DFT results

trigonal Na2Mg2Si2O7 [P-31m] by r2SCAN meta-GGA -> E_form -2.81 eV atom⁻¹
monoclinic ZnCrO(AsO4) [C2/c] by r²SCAN+U -> E_form -1.79 eV atom⁻¹
tetragonal PbSnTe2 [P4/mmm] by r²SCAN+rVV10 -> E_form -0.38 eV atom⁻¹
tetragonal ZrNbCu [P4/nmm] by r2SCAN meta-GGA -> E_form -0.08 eV atom⁻¹
orthorhombic TaVNi [Amm2] by r2SCAN meta-GGA -> E_form -0.22 eV atom⁻¹
monoclinic PrEr3S6 [P21/m] by HSE06 hybrid DFT -> E_form -2.34 eV atom⁻¹
rhombohedral Sc2GeTe [R-3m] by r2SCAN meta-GGA -> E_form -1.18 eV atom⁻¹
orthorhombic ordered Ga0.2Al0.8Sb [Imm2] by r²SCAN+rVV10 -> E_form -0.23 eV atom⁻¹
tetragonal BaInAlTe4 [P4/nbm] by r²SCAN+rVV10 -> E_form -1.01 eV atom⁻¹
Cu3BS4 [I-42m] by r2SCAN meta-GGA -> E_form -0.40 eV atom⁻¹
Li2AgBi [F-43m] by r²SCAN+rVV10 -> E_form -0.38 eV atom⁻¹
monoclinic NbW4 [C2/m] by r²SCAN+rVV10 -> E_form -0.04 eV atom⁻¹